Calculated properties

compound & space group & theory & result \\
\hline
Tl2RuO4 & Pnma & r2SCAN+U & density 7.10 g/cm³; energy above competing phases 139 meV/atom \\
Sc$_2$GeN & P6$_3$/mmc & r2SCAN & density 4.78 g/cm³; energy above competing phases 100 meV/atom; cohesive energy 5.61 eV/atom; states at Fermi level 0.27 per eV per atom \\
ordered SiTe$_{0.5}$S$_{0.5}$ & P1 & r2SCAN+rVV10 & density 3.46 g/cm³; energy above competing phases 85 meV/atom; cohesive energy 4.04 eV/atom \\
BeCaI$_4$ & Pnma & r2SCAN+rVV10 & density 4.16 g/cm³; cohesive energy 3.16 eV/atom \\